Simulation summary

formula; space group; theory; remark; energy of mixing ΔE_mix (reference states: PbSn3S4 and PbSn3Se4, both in space group Pm) [meV per atom]
monoclinic PbSn3SeS3; Cm; r2SCANh; doubtful: it includes the strain energy of another functional's geometry; 2.913